Simulation summary

Within r²SCAN+rVV10 with HSE06 band edges, CuAu (101) bonded to lithium chloride (110) (rock salt type) is found to have a Schottky barrier to the conduction band of 4.13 eV.
Within HSE, aluminum replacing silicon at the interface between NiSi2(110) and Si(110) (1.59×10¹⁴ per cm²) (remark: the reference site may not be converged; an idealized interface; the same calculation in r2SCAN failed its lab check) is found to have an interfacial segregation energy (Si bulk reference) of -2.11 eV, an impurity segregation energy (interface minus bulk NiSi2) of 0.03 eV and a relative solute energy in bulk NiSi2 (solute in bulk Si taken as zero) of -2.15 eV.
the interface between amorphous Sc0.6Ta0.4O1.9 and gallium nitride was studied in r²SCAN (remark: a learned potential made the glass), where its dielectric layer mass density equals 5.286 g/cm³ and its high-frequency dielectric constant of the insulator equals 3.928.
Within HSE06 + SOC, Cd0.125Zn0.875O/ZnO on ZnO(10−10) (remark: this method failed a lab check: barrier for holes) is found to have a band offset VBM(Cd0.125Zn0.875O) − VBM(ZnO) of 0.054 eV.